Calculated properties

According to the study of a defect (r2SCAN, against HSE06's band edges), a native As interstitial in BeCdGe2As4 in #82 has a formation energy of the defect with the Fermi level at mid-gap, under growth conditions that favour it of 2.56 eV and an interstitial formation energy at mid-gap (elemental reference) of 2.54 eV.